PBEsol predicts that the (001) surface of Ti2NbN3 [Immm] (4.5 Å film) has a WF of 3.45 eV.
PBE+D3(BJ) predicts that InGaSeS [No. 156] has a volume per atom of 25.3 Å^3/atom.